First-principles data

Na2LiRhH6 in Fm-3m
functional: DFT (PBEsol)
shear modulus (Hill average): 33.82 GPa
Young's modulus (Hill average): 80.18 GPa
elastic constant C11: 81.94 GPa
elastic constant C12: 22.73 GPa
elastic constant C44: 36.96 GPa

RuRhAl2 in Fm-3m, Ni_Rh, 1 out of 8
functional: DFT (PBEsol)
remark: doubtful
substitution energy: 0.67 eV